Computed values

Ni3Al with an amorphous structure, melt-quenched, collinear ferromagnetic initialisation; GGA-PBEsol (remark: a learned potential made the glass); typical distance from Al to the nearest Al: 2.78 Å; typical distance from Al to the nearest Ni: 2.35 Å; typical distance from Ni to the nearest Ni: 2.34 Å